formula; symmetry; theory; average volume per atom [Å^3/atom]
Nb1 Ni3 O6; R3; r2SCAN+U; 10.2